crystal & system & functional & r(Ge–F_leaving) [Å] & imaginary frequency magnitude [cm^-1] \\
\hline
the second transition state in the aqueous cleavage of the Ge-F bond of Ge(OH)3-F by F⁻ & 3 further explicit waters, etchant at 1 mol/L, associative path; at this point: Ge-F breaks & B3LYP-D4/C-PCM & 2.769 & 89 \\